DFT results

| Formula | Symmetry | Theory | Remark | Total-energy difference E − E_P4/nmm [meV atom⁻¹] |
|---|---|---|---|---|
| LaSF (lanthanum sulfofluoride) | P-6m2, no. 187 | PBEsol | - | 68.52 |
| TiAg2 | Cmcm, no. 63 | PBEsol+SOC | not the ground state; doubtful: it includes the strain energy of another functional's geometry | 39.36 |
| TaVGe | I4/mmm, no. 139 | HSE12s | doubtful: it includes the strain energy of another functional's geometry | 14.49 |
| TiVGe | P-62m, no. 189 | PBEsol+SOC | doubtful: it includes the strain energy of another functional's geometry | 110.0 |
| CsRbTe | F-43m, no. 216 | r2SCAN | - | 8.51 |
| zinc blende indium monobismuthide | - | PBEsol+D3(BJ) | doubtful | 155.3 |
| LuSeF | P-6m2, no. 187 | HSE06 | doubtful: it includes the strain energy of another functional's geometry | 7.18 |
| BaMgO2 | Pnma, no. 62 | r2SCAN+rVV10 | doubtful: it includes the strain energy of another functional's geometry | 43.06 |
| HfTaSi | Fmmm, no. 69 | HSE06 | doubtful: it includes the strain energy of another functional's geometry | 3.21 |
| BaZrN2 | R-3m, no. 166 | r2SCAN | doubtful: two programs disagree under PBEsol | 189.4 |